Calculated properties

Crystal & Space group & System & measured & Method & Remark & Result \\
\hline
xenotime YPO4 & I41/amd & - & - & PET-MAD-S 1.6 (machine-learned potential) & - & softest optical mode frequency at q = 0 (negative if unstable) 108.1 1/cm \\
D03 AlFe3 & - & - & - & DFT-PBE & - & softest optical mode frequency at q = 0 (negative if unstable) 203.2 1/cm \\
K3ClI2 & P-3m1 & -1.2% biaxial strain in the (11-20) plane & - & DFT-r2SCAN & - & softest optical mode frequency at q = 0 (negative if unstable) 46.08 1/cm; relative permittivity εr (electronic contribution, averaged over directions) 2.628; static refractive index n(0) averaged over directions 1.621 \\
MgBe2P2 & P-3m1 & on the lattice of MgBe2As2 & - & PET-OMat-S (machine-learned potential) & - & softest optical mode frequency at q = 0 (negative if unstable) 130.0 1/cm \\
CTa & P-6m2, hexagonal & at the lattice parameters of WC & - & DFT-PBEsol & - & softest optical mode frequency at q = 0 (negative if unstable) 575.4 1/cm \\
SiTi & Cmmm, orthorhombic & +1.2% biaxial strain parallel to (100) & - & PET-OMAD-S (machine-learned potential) & - & softest optical mode frequency at q = 0 (negative if unstable) 167.1 1/cm \\
HfO4Zr & P-4m2, tetragonal & - & - & PET-OMAD-S (machine-learned potential) & - & softest optical mode frequency at q = 0 (negative if unstable) 99.43 1/cm \\
BiFe2O6Ru & R3, rhombohedral & - & - & SevenNet-l3i5 (machine-learned potential) & - & softest optical mode frequency at q = 0 (negative if unstable) 98.13 1/cm \\
C3Hf2Ti & I4/mmm, tetragonal & - & - & DFT-PBEsol & - & softest optical mode frequency at q = 0 (negative if unstable) 137.0 1/cm \\
Hg4SSe2Te & Amm2 & - & - & Stillinger-Weber (force field) & - & softest optical mode frequency at q = 0 (negative if unstable) 43.03 1/cm \\
Ge2O8SiSn & Cmm2, orthorhombic & - & - & DFT (LDA) & - & softest optical mode frequency at q = 0 (negative if unstable) 144.6 1/cm \\
CW2 & Pbcn, orthorhombic & uniaxial strain ε = -1.6% along [001] & - & PET-OMat-S (machine-learned potential) & - & softest optical mode frequency at q = 0 (negative if unstable) 103.7 1/cm \\
Sn2W & P6422, hexagonal & - & - & MACE-MPA-0 (machine-learned potential) & - & softest optical mode frequency at q = 0 (negative if unstable) 50.97 1/cm \\
chalcopyrite CuGaSe2 & I-42d, tetragonal & +0.8% biaxial strain parallel to (001) & - & PET-OMAD-S (machine-learned potential) & - & softest optical mode frequency at q = 0 (negative if unstable) 60.52 1/cm \\
AlGaIn2O6 & P-6m2, hexagonal & - & - & DFT-PBE & - & softest optical mode frequency at q = 0 (negative if unstable) 85.35 1/cm \\
Au2BaSe2 & I4/mmm, tetragonal & - & - & DFT-PBE & - & softest optical mode frequency at q = 0 (negative if unstable) -62.48 1/cm \\
GaAl3Te4 & I-42m & - & - & MACE-MPA-0 (machine-learned potential) & - & softest optical mode frequency at q = 0 (negative if unstable) -97.03 1/cm \\
2H-Ge & - & +1.2% biaxial strain parallel to (0001) & - & DFT (LDA) & - & softest optical mode frequency at q = 0 (negative if unstable) 53.91 1/cm \\
h-Al2Ti & - & uniaxial strain ε = +1.5% along [001] & - & DFT-PBE & - & softest optical mode frequency at q = 0 (negative if unstable) 218.5 1/cm \\
CSi & P3m1, trigonal & - & CSi (phase not stated): electronic permittivity = 6.7 (table mostly at 300 K), size of the birefringence = 0.043 (single crystal, at 589 nm); CSi (α, P63mc): refractive index = 2.55 & DFT-PBEsol & - & softest optical mode frequency at q = 0 (negative if unstable) 163.2 1/cm; relative permittivity εr (electronic contribution, averaged over directions) 7.160; static refractive index n(0) averaged over directions 2.676; extraordinary minus ordinary refractive index 0.042 \\
InN2Sc & R-3m, rhombohedral & - & - & DFT-PBE & - & softest optical mode frequency at q = 0 (negative if unstable) 124.5 1/cm; relative permittivity εr (electronic contribution, averaged over directions) 9.240 \\
B2 MgAg & Pm-3m & -1.5% uniaxial strain along [110] & - & PBE+SOC & - & softest optical mode frequency at q = 0 (negative if unstable) 205.2 1/cm \\
GeO6SiSn & P2, monoclinic & - & - & rigid-ion Morse (force field) & - & softest optical mode frequency at q = 0 (negative if unstable) -38.48 1/cm \\
Zn2SSe & P3m1 & +2% biaxial strain in the (0001) plane & - & DFT-r2SCAN & - & softest optical mode frequency at q = 0 (negative if unstable) 64.36 1/cm \\
MoS2 & - & sheet, -1.2% biaxial strain in its plane & - & non-SCC DFTB+LJ (tight binding) & - & softest optical mode frequency at q = 0 (negative if unstable) 479.5 1/cm \\
rock-salt AsLa & Fm-3m, cubic & -2.4% biaxial strain parallel to (001) & - & PBE+D3(BJ) & - & softest optical mode frequency at q = 0 (negative if unstable) 120.4 1/cm \\
As2Se3 & - & sheet, -0.8% uniaxial strain along a shortest lattice vector & - & PET-MAD-S 1.6 (machine-learned potential) & doubtful: it relaxed to a cell whose proportions differ from the given one's by over 8% & softest optical mode frequency at q = 0 (negative if unstable) 22.67 1/cm \\
rock-salt PbSe & - & uniaxial strain ε = +1% along [110] & - & rev-vdW-DF2 & - & softest optical mode frequency at q = 0 (negative if unstable) 42.17 1/cm \\
As2BeK4 & R-3m, rhombohedral & - & - & DFT-PBEsol & - & softest optical mode frequency at q = 0 (negative if unstable) 40.19 1/cm \\
HgMgSe2 & P-4m2, tetragonal & - & - & PET-OMAD-S (machine-learned potential) & - & softest optical mode frequency at q = 0 (negative if unstable) 32.94 1/cm \\
WMoO6 & P4mm & - & - & DFT-PBE & - & softest optical mode frequency at q = 0 (negative if unstable) -736.6 1/cm \\
Mn2MoNbO8 & Pm, monoclinic & - & - & PET-OMat-S (machine-learned potential) & - & softest optical mode frequency at q = 0 (negative if unstable) 39.43 1/cm \\